First-principles data

| Formula | Space group | System | Method | Remark | Result | expt. |
|---|---|---|---|---|---|---|
| Al4AsGaP4 | I-4, tetragonal | - | HSEsol | - | calculated widest gap near the Fermi level 2.150 eV; calculated gap between filled and empty levels 2.150 eV | - |
| I6Mg2V | P-1, triclinic | I-site Br (next to 3 Mg), 1 in 24 | HSE06+D3(BJ) | - | calculated widest gap near the Fermi level 3.689 eV; calculated gap between filled and empty levels 3.689 eV; net spin moment of the cell 12 μB; largest spin moment on one atom 2.794 μB | - |
| InN2Sc | R3m, rhombohedral | - | HSE12s | - | calculated widest gap near the Fermi level 2.022 eV; calculated gap between filled and empty levels 2.022 eV | - |
| w-BN | - | B-site Fe, 1 in 36 | BLYP | doubtful | calculated widest gap near the Fermi level 2.705 eV | undoped BN (phase not stated): band gap = 6.4 eV (300 K, indirect) |
| NiPtSi2Ti2 | R3m, rhombohedral | - | LAK | - | calculated widest gap near the Fermi level 1.085 eV; calculated gap between filled and empty levels 1.085 eV | - |
| FFeNaO4S | P-1, triclinic | - | r²SCAN+rVV10 | - | calculated widest gap near the Fermi level 1.858 eV; calculated gap between filled and empty levels 1.367 eV | - |
| Al3As2P | P63mc, hexagonal | As-site Ge (site 1 of 2), 1 in 16 | r2SCAN meta-GGA | doubtful: the moment doesn't fit the electron count, so bands are partly filled on this k-mesh | calculated widest gap near the Fermi level 1.441 eV; calculated gap between filled and empty levels 0.000 eV | - |
| AgLaS2SrTe | Cmcm, orthorhombic | neutral S-on-Ag antisite, 36-atom cell | HSE06 hybrid DFT | - | calculated widest gap near the Fermi level 1.331 eV; calculated gap between filled and empty levels 0.000 eV | - |